Computed values

HSE06 run on ErPdAsP [P4/nmm] finished: magnetic moment = 0.57 μB per atom
r²SCAN+rVV10 run on HfMoTa2O8 [P2/m], 1 + 1 superlattice (remark: doubtful: it includes the strain energy of another functional's geometry) finished: heat of formation = -2.75 eV per atom
TASK run on Th2SnPbS6 [P-1], 2 + 2 superlattice finished: calculated band gap Eg = 1.90 eV
PBEsol run on Co2Ni3Pt3Al4 [Pm], 1 + 1 superlattice finished: D(E) averaged from about 0.4 eV below to about 0.4 eV above EF = 0.796 states/eV per atom, spin polarization ratio near the Fermi energy = -22.83 %, largest local spin magnetic moment μ_spin = 0.974 μB
SevenNet-l3i5 (machine-learned potential) run on orthorhombic Li2MnBr2Cl2 [No. 65], 1 + 1 superlattice finished: heat of formation = -1.43 eV per atom
PBEsol run on rhombohedral Ti2CuZn3 [No. 166] finished: D(E) averaged from about 0.4 eV below to about 0.4 eV above EF = 0.718 states/eV per atom, spin polarization ratio near the Fermi energy = -3.66 %, largest local spin magnetic moment μ_spin = 0.980 μB
MACE-MPA-0 (machine-learned potential) run on orthorhombic MnRh5 [No. 65] finished: mean atomic volume = 14.1 Å^3/atom
OFR2 run on orthorhombic PtPdCo3 [No. 44] finished: magnetic moment = 1.21 μB per atom
SevenNet-l3i5 (machine-learned potential) run on hexagonal Ti2ON [No. 189], 2 + 2 superlattice finished: mean atomic volume = 10.6 Å^3/atom
r²SCAN run on orthorhombic Hf4Ir3Rh3 [No. 67], 2 + 2 superlattice finished: density = 15.90 g/cc, average distance from each atom to its closest neighbor = 2.695 Å, a-axis lattice constant = 4.668 Å, b = 15.34 Å, unit-cell parameter c = 9.336 Å, average distance d_avg from Rh to the 14 nearest atoms = 2.980 Å
r²SCAN run on orthorhombic WNi2 [No. 63] finished: density = 13.72 g/cc, average distance from each atom to its closest neighbor = 2.523 Å, a-axis lattice constant = 2.600 Å, b = 13.45 Å, unit-cell parameter c = 4.172 Å, average distance d_avg from Ni to the 12 nearest atoms = 2.581 Å
rSCAN run on cubic LaAlO3 [Pm-3m] finished: median energy of optical transitions = 9.534 eV